Compound & Space group & System & Method & Remark & Isotropic part of the ¹⁷O hyperfine tensor [MHz] & Anisotropic ¹⁷O hyperfine coupling constant b (A∥ = a + 2b) [MHz] & e²qQ/h for ¹⁷O [MHz] & Voronoi atomic spin population ρ [electrons] \\
\hline
tetragonal O3SrTi & I4/mcm, no. 140 & Ag atom occupying a Ti lattice site, charge 0, spin 1/2, about C1 symmetry, nucleus: O with 1 Ti at 1.96 Å, 1 Ag at 1.99 Å and 3 Sr at 2.62 to 2.82 Å, 1.99 Å from the atom with the most spin & PBEsol on HSE06 geometries & this charge is never the stable one; some of the distortion may be the host's own & -13.6 & -5.86 & -7.10 & 0.034 \\